Computed values

BaFeRuO6 (P312)
functional: r²SCAN+U
free-carrier plasma frequency: 0.31 eV
rms Fermi velocity ⟨v_F²⟩^(1/2): 0.80 ×10⁵ m/s
figure of merit ρ0λ: 445 ×10⁻¹⁶ Ω m²
lowest Drude plasma frequency: 0.18 eV
largest principal value of ωp: 0.36 eV
product of bulk resistivity and mean free path (ρ0λ) along the optimal axis: 350 ×10⁻¹⁶ Ω m²